Simulation summary

compound, symmetry, system, theory, remark, formation energy [eV]
TiNbWRu, Pmmm, "neutral Ti-on-Nb antisite, 32-atom cell, from the pure elements", r2SCAN, -, -0.23
MnFeGe, P-62m, "V(Ge)[0] center (next to 6 Fe and 3 Mn), relative to the pure elements, supercell of 27 atoms", AM05, doubtful: it includes the strain energy of another functional's geometry, 2.01
Sc8Se, P-62m, "Sc(i)[0] center, 27-atom host supercell, Se-rich regime", PBEsol, -, 3.13
CrAl, P4/nmm, "H(i)[0] center, 32-atom host supercell, Al-rich regime", r2SCAN, -, 0.11
Pt2Pd9Ag, P4/mmm, "neutral O interstitial, 24-atom cell, from the pure elements", r2SCAN, -, 1.05
Hf3Ta4NbC8, Cm, "Nb(Hf)[0] center (site 2 of 3), relative to the pure elements, supercell of 48 atoms", PBEsol, -, 0.83
Sc6Ru5Co, Immm, "V(Sc)[0] center (next to 2 Co and 6 Ru), relative to the pure elements, supercell of 24 atoms", PBEsol, -, 4.90
V2AlN, P63/mmc, "neutral Al vacancy, 32-atom cell, from the pure elements", r2SCAN, -, 2.64
Hf3Zr3CN3, Cm, "V(N)[0] center (site 1 of 3), relative to the pure elements, supercell of 30 atoms", PET-MAD-S 1.6 (machine-learned potential), -, 3.40
Ta2WMoN4, P3m1, "W(Ta)[0] center (site 2 of 2), relative to the pure elements, supercell of 32 atoms", r2SCAN, -, 1.51
Au12AgZn3, P4/mmm, "Zn(Au)[0] center (site 5 of 5), relative to the pure elements, supercell of 32 atoms", LDA, doubtful: it includes the strain energy of another functional's geometry, 0.09
Ti4C2AsSe, P-6m2, "Se(i)[0] center, relative to the pure elements, supercell of 32 atoms", HSE06, doubtful: it includes the strain energy of another functional's geometry, 4.92
BaPdN, P42/mmc, "H(i)[0] center, relative to the pure elements, supercell of 24 atoms", PET-OMAD-S (machine-learned potential), -, 0.07
Au3In4Sb2, P3m1, "V(Sb)[0] center (10-fold site), relative to the pure elements, supercell of 36 atoms", HSE06, doubtful: it includes the strain energy of another functional's geometry, 0.26
CoCuSnBi, P3m1, "V(Bi)[0] center, relative to the pure elements, supercell of 36 atoms", r²SCAN+SOC, doubtful: it includes the strain energy of another functional's geometry, 2.07
Ga3Al3As4Sb2, Pmm2, "Ga(i)[0] center, relative to the pure elements, supercell of 24 atoms", PET-OMat-S (machine-learned potential), -, 1.65